Computed values

We ran r2SCAN+rVV10 on the etch step (*Ge)3GeH + HF(g) + NH3(g) → (*Ge)3GeF + H2(g) + NH3(g) (HF replacing H, with NH3 as the proton's relay) on H-terminated Ge(111) (one H per surface Ge atom) (lateral cell size: 1.25 nm²) and found that its Ge-F distance at the transition state (a bond that the reaction forms) is 1.87 Å, its N-H distance at the transition state (a bond that the reaction forms) is 1.02 Å, its H-H distance at the transition state (a bond that the reaction forms) is 1.07 Å, its fluorine–hydrogen separation in the transition state for the bond that breaks is 1.94 Å, its nitrogen–hydrogen separation in the transition state for the bond that breaks is 1.24 Å and its germanium–hydrogen separation in the transition state for the bond that breaks is 1.82 Å.